DFT results

- amorphous HfO2 bearing 6.7 OH groups per square nanometer, surface Hf atom (bonded to 6 O, and to O of the adsorbate; 3.1 Å below the adsorbate-free surface's top heavy atom) beside intact adsorbed MoO2Cl2, surface coverage 0.84 nm⁻²: PBEsol ΔSCF on r2SCAN+rVV10 geometries (remark: its lab check passed, but had no case like this; one small patch, and a learned potential made the glass; its calibration, in a metal, may not carry over; less sure for a transition metal in a compound) core-level Hf 4f7/2 binding energy (from the vacuum level of the adsorbate-free surface, calibrated to one measured line) 20.71 eV